Calculated properties

Formula & Symmetry & System & Theory & Remark & Highest Γ-point phonon frequency [cm^-1] \\
\hline
MgRuSn & Pmmm & - & r2SCAN & without LO-TO splitting & 294 \\
Ga5AlPSb5 & P3m1 & - & PBEsol & without LO-TO splitting & 336 \\
tetragonal caesium tellurate (Cs$_2$TeO$_4$) & I-42m, #121 & - & r2SCAN & without LO-TO splitting & 789 \\
A15 RhNb$_3$ & - & +1.5% biaxial strain parallel to (001) & PET-MAD-S 1.6 (machine-learned potential) & without LO-TO splitting & 289 \\
monoclinic NbYSe$_4$ & C2/c, #15 & -2% biaxial strain parallel to (010) & r2SCAN & without LO-TO splitting & 287 \\
tetragonal Sb$_2$Al$_3$P$_5$ & I-4m2, #119 & under 3 GPa pressure & r2SCAN & without LO-TO splitting & 477 \\
orthorhombic AlBN$_2$ & Pmc2$_1$, #26 & -2.4% biaxial strain parallel to (100) & PBEsol & without LO-TO splitting & 1066 \\
rhombohedral silver(I) hexafluoroantimonate (AgSbF$_6$) & R-3, #148 & - & PBEsol & without LO-TO splitting & 593 \\